First-principles data

GaAlSbAs (I212121)
functional: SCAN
remark: doubtful: it includes the strain energy of another functional's geometry
excess enthalpy over a mechanical mixture of P-4m2 GaAlSb₂ and P-4m2 GaAlAs₂: 17.35 meV atom⁻¹